Computed values

HfTaNbN3 in Imm2, +3.6% uniaxial strain along [001] / GGA-PBE / theoretical band gap: 0.0 eV
tetragonal aluminum niobium oxide AlNbO4 in P-4m2, at 20 GPa / HSE06@PBE / theoretical band gap: 4.5 eV
orthorhombic intermetallic La11Ni4In9 in Cmmm, +3.38% shear strain between [001] and [010] / r2SCAN+SOC / theoretical band gap: 0.0 eV
monoclinic GeSi5C5Sn in Cm / GGA-PBE (remark: doubtful: the gap is so narrow that the bands may be crossed or inverted) / theoretical band gap: 0.1 eV
monoclinic intermetallic Ti3CuAl2 in P2/m, +2.25% shear strain between [001] and [010] / GGA-PBEsol / theoretical band gap: 0.0 eV
rhombohedral potassium yttrium fluoride KYF4 in R-3m / GGA-PBEsol / theoretical band gap: 7.2 eV
tetragonal titanium niobium nitride TiNb2N3 in P4/mmm, on the lattice of HfNb2N3 / revPBE / theoretical band gap: 0.0 eV
half-Heusler TiNiSn / LDA / theoretical band gap: 0.5 eV
hexagonal scandium aluminum nitride ScAlN2 in P-6m2 / B3LYP / theoretical band gap: 3.5 eV
cubic AlP, -2% biaxial strain in the (110) plane / GW (G0W0 from PBE) / theoretical band gap: 2.1 eV; vs observed: unstrained AlP (F-43m): band gap 2.52 eV (0 K, indirect)
orthorhombic titanium tungsten oxide TiWO5 in Pmn2_1, +0.5% biaxial strain in the (001) plane / HSEsol / theoretical band gap: 2.5 eV
rhombohedral aluminum indium oxide AlInO3 in R3c, -4.5% uniaxial strain along [11-20], other dimensions held / HSE06@PBE / theoretical band gap: 4.5 eV
orthorhombic VMoGeSi3 in Amm2, at 4.5 GPa / LDA (VWN) / theoretical band gap: 0.0 eV
In2B3N5 in Imm2 / GGA-PBEsol / theoretical band gap: 1.2 eV
CuAu-ordered Ga2AsSb in P-4m2, +1% uniaxial strain along [001], other dimensions held / GGA-PBE / theoretical band gap: 0.0 eV; vs observed: unstrained GaAs0.5Sb0.5 (alloy, F-43m): band gap 0.81 eV
tetragonal tungsten sulfide WS3 in P4/ncc / HSE / theoretical band gap: 1.4 eV
rhombohedral ruthenium iron carbide RuFe3C4 in R3 / GGA-PBE / theoretical band gap: 0.2 eV
rhombohedral Mg2SiGeO6 in R3, +1.5% biaxial strain in the (0001) plane, other dimensions held / GLLB-SC / theoretical band gap: 7.5 eV
zincblende MnN, +2% biaxial strain in the (110) plane, other dimensions held / GGA-PBEsol / theoretical band gap: 0.0 eV
Li3Bi in P63/mmc, +0.8% uniaxial strain along [11-20] / GGA-PBEsol / theoretical band gap: 0.3 eV; vs observed: unstrained Li3Bi (Fm-3m): band gap 0.7 eV (thermal gap)
monoclinic lithium vanadium oxide Li2V4O11 in C2/m / WC / theoretical band gap: 1.3 eV
Ge2As2Te5 in P-3m1, +2.4% biaxial strain in the (0001) plane, other dimensions held / HSE03 / theoretical band gap: 0.5 eV
monoclinic Sn3S2Se in C2/m, +1% uniaxial strain along [001] / rev-vdW-DF2 / theoretical band gap: 0.2 eV
1T-HfSe2 in P-3m1 / LDA (remark: doubtful: the gap is so narrow that the bands may be crossed or inverted) / theoretical band gap: 0.0 eV; vs observed: band gap 1.13 eV (CdI2 type, indirect, optical absorption)
tetragonal hafnium tungsten oxide HfWO5 in I4mm / LDA / theoretical band gap: 1.3 eV
tetragonal hafnium titanium oxide Hf3TiO8 in P4/mmm, on the lattice of Hf3ZrO8 / GGA-PBEsol / theoretical band gap: 1.4 eV
monoclinic GeSi3O8 in P2/m, -2.4% uniaxial strain along [100] / HSE06@PBE / theoretical band gap: 6.0 eV
hexagonal gallium nitride GaN in P6_3/mmc / HSE06@PBE / theoretical band gap: 2.5 eV; vs observed: GaN (2H, P63mc): band gap 3.44 eV (direct)
monoclinic mercury zinc sulfide HgZnS2 in Cm, -1.5% biaxial strain in the (010) plane / r²SCAN / theoretical band gap: 1.0 eV
TiSn3S7Se, isolated sheet / HSE03 / theoretical band gap: 1.1 eV
cubic RbSrLaWO6 in F-43m / HSE06@PBE / theoretical band gap: 4.3 eV
W2S3Se, isolated sheet, +4% biaxial strain in its plane / GGA-PBEsol / theoretical band gap: 1.0 eV